Computed values

DFT (r2SCAN) run on inverse spinel dizinc stannate [P4122, #91], substitutional Se impurity at the O site (Se_{O}), Wyckoff site 8d, coordinated by 3 Zn and 1 Sn at an average distance of 2.04 Å finished: Bader charge of the Se atom (defect charge +4) = 0.95 e, Bader charge of the Se atom (defect charge +2) = -0.01 e, Bader charge of the Se atom (defect charge +1) = -0.50 e, Bader charge of the Se atom (defect charge 0) = -0.84 e
r2SCAN+rVV10 run on clean (110)-oriented GaSb surface, neutral Se atom on Sb's site, 1.58 nm² supercell finished: Bader charge of the Se atom (in the top atomic layer) = -0.78 e, Bader charge of the Se atom (in the second atomic layer) = -0.80 e, Bader charge of the Se atom (in the third atomic layer) = -0.78 e, Bader charge of the Se atom (in the fourth atomic layer) = -0.78 e, Bader charge of the Se atom (in the sixth atomic layer) = -0.76 e